tetragonal LiYS₂ (I4₁/amd), neutral Y monovacancy, 32-atom cell / HISS / calculated widest gap near the Fermi level: 2.036 eV / calculated gap between filled and empty levels: 0.000 eV / largest spin moment on one atom: 0.682 μB